Simulation summary

crystal, symmetry, method, result
MgInBi2, P4/mmm, r2SCAN+rVV10, K0 44 GPa
HfGa₂Al₃, "P-4m2, No. 115", r²SCAN, Re(ε) at 633 nm 0.70; imaginary part of the dielectric function at 633 nm 33
CoNi, "P-3m1, No. 164", r²SCAN, stiffness coefficient c11 384 GPa; stiffness coefficient c12 164 GPa; stiffness coefficient c13 117 GPa; stiffness coefficient c33 413 GPa; stiffness coefficient c44 82.9 GPa; stiffness coefficient c14 -6.1 GPa
Na₂Ag₂NiCl₆, "C2/m, No. 12", r2SCAN+U+rVV10, mean atomic volume 21.3 Å³ per atom
Na₂CeTiCl₈, "P2/m, No. 10", r2SCAN+U+rVV10, density-of-states mass of conduction electrons 7.5 m0; CB effective density of states at room temperature 5.2e+20 per cm³; energy distance to the next-lowest conduction band with the same spin orientation 0.01 eV; energy distance to the bottom of the conduction band of opposite spin 0.63 eV; hole DOS effective mass 23 m0; effective density of states in the valence band at room temperature 2.7e+21 per cm³
SnHCl₃, "P2₁/c, No. 14", r2SCAN+rVV10, mean atomic volume 26.4 Å³ per atom
BiSc₆Se₃, "P2₁/m, No. 11", r²SCAN, mean atoms-in-molecules (AIM) basin volume for Bi 39.0 Å3; mean atoms-in-molecules (AIM) basin volume for Sc 15.7 Å3; mean atoms-in-molecules (AIM) basin volume for Se 31.3 Å3
Rb₃Ag₂PuCl₉, "C2/m, No. 12", r2SCAN+U, magnetic moment 0.27 Bohr magnetons per atom
Ba₅Bi₃O, "I4/mcm, No. 140", r2SCAN+rVV10, shear modulus 20.2 GPa; E 49.0 GPa; Poisson's ratio (μ) 0.22; calculated density 6.40 g/cc; inverse volume compressibility 28.8 GPa; universal anisotropy 0.32
K₂CaCeSe₄, "P2/m, No. 10", r2SCAN+rVV10, mean atoms-in-molecules (AIM) basin volume for K 21.6 Å3; mean atoms-in-molecules (AIM) basin volume for Ca 14.0 Å3; mean atoms-in-molecules (AIM) basin volume for Ce 19.8 Å3; mean atoms-in-molecules (AIM) basin volume for Se 40.0 Å3
Cs₃KNp₂Te₆, "C2/m, No. 12", r2SCAN+rVV10, electron mass parallel to the b-axis 21 m0; effective mass of electrons at an angle of 3° to the crystallographic a axis 36 m0
La₂RhIrGa₄, "Amm2, No. 38", r²SCAN, La 5d partial density of states at the Fermi level per eV per La atom 0.85; La 4f partial density of states at the Fermi level per eV per La atom 0.081; Rh 4d partial density of states at the Fermi level per eV per Rh atom 0.38; Ir 5d partial density of states at the Fermi level per eV per Ir atom 0.41; Ga 4s partial density of states at the Fermi level per eV per Ga atom 0.064; Ga 4p partial density of states at the Fermi level per eV per Ga atom 0.43